PBEsol gives the (100) surface of NdB3O6 (C2/c) (7.9 Å film) an average distance from each atom to its closest neighbor of 1.443 Å, a slab thickness d between the centres of the outermost atoms of 7.143 Å and a smallest interatomic separation of 1.249 Å.
r²SCAN gives the Ta2Nb(10-10) surface (#164) (film thickness 12.0 Å) an average distance from each atom to its closest neighbor of 2.756 Å, a slab thickness d between the centres of the outermost atoms of 10.42 Å and a smallest interatomic separation of 2.678 Å.
PBEsol predicts that the Fe3Pt2Pd(110) surface (#123) (film thickness 7.6 Å) has an average distance from each atom to its closest neighbor of 2.587 Å, a slab thickness d between the centres of the outermost atoms of 5.717 Å and a smallest interatomic separation of 2.552 Å.
PBEsol gives a (010) film of Zr2O (about 8 Å thick, with Sn for the outermost Zr) an average distance from each atom to its closest neighbor of 2.256 Å, a separation of the outermost nuclei along the surface normal of 7.592 Å and a distance from a substituted site to the nearest host atom in the film of 2.703 Å.